Computed values

At the optB88-vdW//rev-vdW-DF2 level, the adsorbate reaction HBr* + O* ⟶ OH* + Br* on the (110) surface of molybdenum (remark: the same calculation in rev-vdW-DF2 missed its lab check) shows an activation barrier from the separately adsorbed reactants of 0.02 eV. According to RPBE//rev-vdW-DF2, the surface step CH$_{3}$C(C)CCH$_{2}$* + O* → CH$_{3}$C(C)CCH* + OH* on the (0001) face of ruthenium has an activation barrier from the separately adsorbed reactants of 1.53 eV.